Computed values

1. tetragonal Sr2Zn5Ga3 (P4mm, tetragonal): r2SCAN, quasi-harmonic to first order r²SCAN orientation-averaged coefficient of linear thermal expansion at room temperature 19.7 ×10⁻⁶ K⁻¹, thermodynamic Gruneisen parameter γth at room temperature from the r2SCAN meta-GGA 1.71, r2SCAN thermal pressure coefficient at room temperature 3.43 MPa/K
2. Sc5Se7 (P-1): r2SCAN+rVV10, quasi-harmonic to first order r²SCAN orientation-averaged coefficient of linear thermal expansion at room temperature 12.2 ×10⁻⁶ K⁻¹, linear thermal expansivity α averaged from 300 K to 1000 K using the r2SCAN meta-GGA 13.0 ×10⁻⁶ K⁻¹, thermodynamic Gruneisen parameter γth at room temperature from the r2SCAN meta-GGA 1.27, r2SCAN thermal pressure coefficient at room temperature 2.16 MPa/K
3. LiNbO3-type zinc tin trioxide (R3c, rhombohedral): r2SCAN, quasi-harmonic to first order r²SCAN orientation-averaged coefficient of linear thermal expansion at room temperature 7.3 ×10⁻⁶ K⁻¹, linear thermal expansivity α averaged from 300 K to 1000 K using the r2SCAN meta-GGA 8.7 ×10⁻⁶ K⁻¹, thermodynamic Gruneisen parameter γth at room temperature from the r2SCAN meta-GGA 1.44, r2SCAN thermal pressure coefficient at room temperature 4.12 MPa/K, linear thermal expansion coefficient along the a axis at room temperature (r2SCAN) 6.6 ×10⁻⁶ K⁻¹, r2SCAN lattice thermal expansion coefficient (1/b)(db/dT) at room temperature 6.6 ×10⁻⁶ K⁻¹
4. rocksalt scandium monoantimonide (Fm-3m, cubic): r2SCAN+rVV10, quasi-harmonic to first order r²SCAN orientation-averaged coefficient of linear thermal expansion at room temperature 10.3 ×10⁻⁶ K⁻¹, linear thermal expansivity α averaged from 300 K to 1000 K using the r2SCAN meta-GGA 10.8 ×10⁻⁶ K⁻¹, thermodynamic Gruneisen parameter γth at room temperature from the r2SCAN meta-GGA 1.41, r2SCAN thermal pressure coefficient at room temperature 2.22 MPa/K
5. cubic Hf4BN3 (Pm-3m, cubic): r2SCAN, quasi-harmonic to first order r²SCAN orientation-averaged coefficient of linear thermal expansion at room temperature 6.6 ×10⁻⁶ K⁻¹, linear thermal expansivity α averaged from 300 K to 1000 K using the r2SCAN meta-GGA 7.7 ×10⁻⁶ K⁻¹, thermodynamic Gruneisen parameter γth at room temperature from the r2SCAN meta-GGA 1.81, r2SCAN thermal pressure coefficient at room temperature 4.89 MPa/K
6. tetragonal Ir2ZrIn (I4/mmm, tetragonal): r2SCAN, quasi-harmonic to first order r²SCAN orientation-averaged coefficient of linear thermal expansion at room temperature 8.1 ×10⁻⁶ K⁻¹, linear thermal expansivity α averaged from 300 K to 1000 K using the r2SCAN meta-GGA 8.4 ×10⁻⁶ K⁻¹, thermodynamic Gruneisen parameter γth at room temperature from the r2SCAN meta-GGA 2.17, r2SCAN thermal pressure coefficient at room temperature 5.08 MPa/K
7. orthorhombic BiInO3 (bismuth indate) (Pna21, orthorhombic): r2SCAN, quasi-harmonic to first order r²SCAN orientation-averaged coefficient of linear thermal expansion at room temperature 9.8 ×10⁻⁶ K⁻¹, linear thermal expansivity α averaged from 300 K to 1000 K using the r2SCAN meta-GGA 10.4 ×10⁻⁶ K⁻¹, thermodynamic Gruneisen parameter γth at room temperature from the r2SCAN meta-GGA 1.16, r2SCAN thermal pressure coefficient at room temperature 2.84 MPa/K
8. rhombohedral ZnAlAsS (R3m, rhombohedral): r2SCAN, quasi-harmonic to first order r²SCAN orientation-averaged coefficient of linear thermal expansion at room temperature 6.7 ×10⁻⁶ K⁻¹, linear thermal expansivity α averaged from 300 K to 1000 K using the r2SCAN meta-GGA 7.6 ×10⁻⁶ K⁻¹, thermodynamic Gruneisen parameter γth at room temperature from the r2SCAN meta-GGA 0.86, r2SCAN thermal pressure coefficient at room temperature 1.48 MPa/K
9. V3B2 (P4/mbm): r2SCAN, quasi-harmonic to first order r²SCAN orientation-averaged coefficient of linear thermal expansion at room temperature 5.3 ×10⁻⁶ K⁻¹, linear thermal expansivity α averaged from 300 K to 1000 K using the r2SCAN meta-GGA 6.8 ×10⁻⁶ K⁻¹, thermodynamic Gruneisen parameter γth at room temperature from the r2SCAN meta-GGA 1.37, r2SCAN thermal pressure coefficient at room temperature 4.20 MPa/K
10. orthorhombic NaHoGeO4 (Pnma, orthorhombic): r2SCAN, quasi-harmonic to first order r²SCAN orientation-averaged coefficient of linear thermal expansion at room temperature 8.5 ×10⁻⁶ K⁻¹, linear thermal expansivity α averaged from 300 K to 1000 K using the r2SCAN meta-GGA 9.8 ×10⁻⁶ K⁻¹, thermodynamic Gruneisen parameter γth at room temperature from the r2SCAN meta-GGA 1.06, r2SCAN thermal pressure coefficient at room temperature 2.48 MPa/K
11. orthorhombic molybdenum nickel boride: r2SCAN, quasi-harmonic to first order r²SCAN orientation-averaged coefficient of linear thermal expansion at room temperature 5.9 ×10⁻⁶ K⁻¹, linear thermal expansivity α averaged from 300 K to 1000 K using the r2SCAN meta-GGA 7.1 ×10⁻⁶ K⁻¹, thermodynamic Gruneisen parameter γth at room temperature from the r2SCAN meta-GGA 1.73, r2SCAN thermal pressure coefficient at room temperature 5.49 MPa/K
12. cubic ZnCo2O4 (zinc cobaltite) (Fd-3m, cubic): r2SCAN, quasi-harmonic to first order r²SCAN orientation-averaged coefficient of linear thermal expansion at room temperature 4.9 ×10⁻⁶ K⁻¹, linear thermal expansivity α averaged from 300 K to 1000 K using the r2SCAN meta-GGA 6.6 ×10⁻⁶ K⁻¹, thermodynamic Gruneisen parameter γth at room temperature from the r2SCAN meta-GGA 1.08, r2SCAN thermal pressure coefficient at room temperature 3.29 MPa/K